BaCa2Zn in P4/mmm
functional: HSE06 hybrid DFT
Debye temperature from elastic wave velocities: 181.9 K

Zn6Te5Se in Cm
functional: Stillinger-Weber (force field)
Debye temperature from elastic wave velocities: 228.2 K

ordered K0.5Li0.5TaO3 in Fm-3m
functional: DFT (PBEsol)
Debye temperature from elastic wave velocities: 602.7 K

TiPdGeSi in Pmn21
functional: r2SCAN meta-GGA
Debye temperature from elastic wave velocities: 389.9 K

Ti2CrFe in Fm-3m
functional: DFT (PBEsol)
Debye temperature from elastic wave velocities: 467.4 K

ordered Cs0.75K0.25H in Cmmm
functional: DFT (PBEsol)
Debye temperature from elastic wave velocities: 168.9 K

WCo3AlCu in I4/mmm
functional: r2SCAN meta-GGA
remark: doubtful
Debye temperature from elastic wave velocities: 433.3 K

AgZnVS4 in I-4
functional: r2SCAN meta-GGA
Debye temperature from elastic wave velocities: 224.2 K